We ran r²SCAN+rVV10 on CdIn3AsSe4 [P1] and found that its ε_s is 11.0.